formula; symmetry; method; magnetic moment [μB/atom]
SbB₅As₄O₂₀; I4̄; r²SCAN; 0.00
CoGa₂Al; Cmcm; r²SCAN; 0.00
LiRh₃Ga₂; P3̄m1; r²SCAN; 0.00
CdF2; P42/mnm; HSE06; 0.00